Computed values

Crystal	Space group	Theory	Average nearest-neighbor distance around Ba (CN = 6) [Å]	Average nearest-neighbor distance around Sr (CN = 6) [Å]
Ba₃SrSi₄N₈	Cm	GGA-PBEsol	2.850	2.806